Simulation summary

| Compound | Symmetry | System | Theory | Remark | Result |
|---|---|---|---|---|---|
| Ca2Fe2Ge2N | C2/m | (010) surface, 5.9 Å film | DFT (r2SCAN) | - | work function 3.86 eV |
| triclinic I4Ra | P-1, No. 2 | point defect Te_I (site 2 of 4), on 1 of 24 sublattice sites | sX-LDA | - | total spin magnetic moment of the cell 1 Bohr magnetons; highest spin moment of any atom 0.645 Bohr magnetons |
| hexagonal CuF3 | P6_322, No. 182 | point defect Vac_Cu^0, Cu-rich limit, 24-atom supercell | DFT (r2SCAN) | doubtful | ΔE_f 6.09 eV |
| Mg3SiTe | Pm-3m | - | DFT (r2SCAN) | - | volume 25.3 Å³ per atom |
| (100) orthorhombic Li2O6RuSn surface | Pnn2, No. 34 | 9.8 Å thick layer | PBEsol+DMFT | - | highest long-lived on-site d-electron moment in the paramagnetic (PM) phase 2.336 Bohr magnetons; highest instantaneous on-site magnetic moment of the d electrons 2.661 Bohr magnetons |
| (001) monoclinic AlKS2 surface | C2/c, No. 15 | 10.1 Å thick layer | DFT (r2SCAN) | - | IP 5.92 eV |
| (11-20) trigonal BaIO6Rh surface | P312, No. 149 | 7.9 Å thick layer | mBEEF | - | E_vac − E_CBM 4.71 eV |
| tetragonal Ag6Al2La | P4/mmm, No. 123 | point defect Sn_Al, on 1 of 8 sublattice sites | DFT (r2SCAN) | - | DOS within ~0.4 eV of E_F 0.385 states/eV per atom |
| L21 Cu2DyIn | - | - | SOGGA | - | DOS within ~0.4 eV of E_F 1.753 states/eV per atom; near-E_F spin polarization -78.36 %; highest spin moment of any atom 4.735 Bohr magnetons |
| CsCl-type AsU | - | point defect Vac_U^0, 32 atoms/cell | DFT (PBEsol) | - | DOS within ~0.4 eV of E_F 2.099 states/eV per atom; near-E_F spin polarization 76.66 %; total spin magnetic moment of the cell 37.63 Bohr magnetons; highest spin moment of any atom 2.114 Bohr magnetons |
| A15 Cr3Rh | - | point defect Y_Cr, on 1 of 24 sublattice sites | DFT (PBEsol) | doubtful | DOS within ~0.4 eV of E_F 1.402 states/eV per atom; near-E_F spin polarization 0.54 %; total spin magnetic moment of the cell 2.192 Bohr magnetons; highest spin moment of any atom 0.893 Bohr magnetons |
| (100) triclinic CoLaN3 surface | P-1, No. 2 | 16.2 Å thick layer | DFT (PBEsol) | - | theoretical electronic band gap 0.34 eV |
| monoclinic CoGeLi2S4 | Pc, No. 7 | point defect Te_S (site 1 of 4), on 1 of 16 sublattice sites | DFT (PBEsol) | - | ΔE_sub 1.10 eV |
| monoclinic CCaLa2Sn | P2/m, No. 10 | point defect Si_Sn, on 1 of 6 sublattice sites | DFT (PBEsol) | - | DOS within ~0.4 eV of E_F 0.370 states/eV per atom |
| CuAlSTe | Cc | (010) surface, 7.9 Å film | N12 | - | IP 4.96 eV |
| trigonal CdGa2HfO6 | P-3m1, No. 164 | - | MACE-MPA-0 (machine-learned potential) | - | G_H 55.81 GPa; E_VRH 150.0 GPa; second-order elastic constant C11 207.2 GPa; second-order elastic constant C12 110.3 GPa; second-order elastic constant C13 138.0 GPa; second-order elastic constant C33 290.7 GPa |
| chalcopyrite AgGaSe2 | - | point defect Ir_Ag, on 1 of 8 sublattice sites | hybrid DFT (HSE06) | doubtful | total spin magnetic moment of the cell 2 Bohr magnetons; highest spin moment of any atom 1.277 Bohr magnetons |
| rhombohedral GeLa2MgO6 | R-3, No. 148 | point defect K_La, on 1 of 6 sublattice sites | DFT (r2SCAN) | - | ΔE_sub 8.89 eV |
| trigonal Ac2Br2Si | P-3m1, No. 164 | freestanding sheet, 1L nanosheet | r2SCAN+D3(BJ)-ATM | - | cleaving energy 0.17 J/m² |
| monoclinic HfO5Y2 | C2/c, No. 15 | point defect In_Hf, on 1 of 4 sublattice sites | r2SCAN+D3(BJ) | - | ΔE_sub 8.30 eV |
| Al2V2O7 | C2/c | - | DFT (PBEsol) | - | theoretical largest gap near E_F 2.204 eV; theoretical highest occupied to lowest unoccupied eigenvalue gap 0.379 eV |
| orthorhombic InPd2Sr5 | Fmmm, No. 69 | point defect Ca_Sr (3-fold site), on 1 of 20 sublattice sites | r2SCAN+SOC | doubtful: it includes the strain energy of another functional's geometry | ΔE_sub -0.02 eV |
| FePtCu2 | P4mm | - | MACE-MPA-0 (machine-learned potential) | - | enthalpy of formation -0.06 eV/atom |
| orthorhombic NbRb3Se2Te2 | Fmm2, No. 42 | - | optB88-vdW | - | enthalpy of formation -1.04 eV/atom |